crystal & symmetry & method & real part ε$_{1}$ of the complex permittivity for 633 nm light & ε$_{2}$ at 633 nm \\
\hline
Y$_{2}$AgZn$_{16}$ & R3m & r²SCAN & 1.4 & 23 \\
HfAu$_{9}$ & C2/m & r²SCAN & -8.4 & 19 \\